Calculated properties

Within optB86b-vdW, the Ta_{W} defect in iridium tungsten oxide IrWO5 [No. 38] (site fraction 1/4) is found to have a density of states within about 0.4 eV of the Fermi energy of 0.268 states/eV per atom.
The As_{Si} defect (site 1 of 2) in platinum palladium silicide PtPdSi2 [No. 11] (1 in every 16, with -3% equibiaxial strain parallel to (010) in the ordered crystal's frame) was studied in GGA-PBEsol, where its density of states within about 0.4 eV of the Fermi energy equals 0.249 states/eV per atom.